First-principles data

[ωB97M-V/SMD//B3LYP-D4 with no outer waters] [Rh(NH₃)₅(H₂O)]3+ in water, six-coordinate octahedral, total spin 0: q_IAO(Rh) = 1.21 e, mean q_IAO per NH₃ ligand = 0.32 e, aqua ligand charge (IAO) = 0.19 e, IAO partial charge of the most positively charged hydrogen atom = 0.445 e